Computed values

r2SCAN predicts that Sc₃YSi₆Ge₆ (Cm) has a mean interatomic distance between yttrium and its 10 nearest neighbouring atoms of 2.950 Å and a mean interatomic distance between scandium and its 10 nearest neighbouring atoms of 2.886 Å.